Computed values

Within DFT-PBEsol, CdHfN2 (R-3m, No. 166) is found to have a hole effective mass (harmonic mean over directions) of 0.486 m_e. KCu3O2 (P2, No. 3) was studied in r2SCAN+rVV10 (remark: doubtful), where its hole effective mass (harmonic mean over directions) equals 2.216 m_e. Li2AlInSe4 (I-4, No. 82) was studied in DFT-PBEsol, where its hole effective mass (harmonic mean over directions) equals 0.579 m_e, its VRH shear modulus G equals 15.04 GPa, its polycrystalline Young's modulus (Hill) equals 39.62 GPa, its C11 equals 48.22 GPa and its C12 equals 25.86 GPa. Within OFR2, InB4N5 (Imm2, No. 44) is found to have a hole effective mass (harmonic mean over directions) of 1.029 m_e. Within DFT-r2SCAN, HgZn3S2Se2 (Cmm2) is found to have a hole effective mass (harmonic mean over directions) of 0.296 m_e. ScAl2F9 (P-3m1, No. 164) was studied in r2SCAN+D3(BJ)-ATM (remark: doubtful), where its hole effective mass (harmonic mean over directions) equals 2.757 m_e. Within DFT-PBEsol, HgHfO3 (R-3c, No. 167) is found to have a hole effective mass (harmonic mean over directions) of 3.573 m_e, a VRH shear modulus G of 70.42 GPa, a polycrystalline Young's modulus (Hill) of 187.6 GPa, a maximum phonon frequency at Γ (simulation cell) of 749.9 1/cm, a ν_VRH of 0.332 and a longitudinal acoustic velocity (polycrystalline average) of 5.050 km/s. LaZrBiO6 (P312, No. 149) was studied in r2SCAN+D3(BJ)-ATM (remark: doubtful), where its hole effective mass (harmonic mean over directions) equals 3.166 m_e. Within DFT-r2SCAN, ScCuSnS3 (P2_1/m, No. 11) is found to have a hole effective mass (harmonic mean over directions) of 0.615 m_e, a VRH shear modulus G of 26.71 GPa, a polycrystalline Young's modulus (Hill) of 67.89 GPa, a ν_VRH of 0.271 and a longitudinal acoustic velocity (polycrystalline average) of 4.365 km/s. InGa2Al2N5 (Imm2) was studied in SG4 (remark: doubtful), where its hole effective mass (harmonic mean over directions) equals 0.522 m_e. half-Heusler HfPtGe was studied in rSCAN, where its hole effective mass (harmonic mean over directions) equals 0.314 m_e. Rb2Sb2SSe3 (P1, No. 1) was studied in r2SCAN+D3(BJ), where its hole effective mass (harmonic mean over directions) equals 1.952 m_e.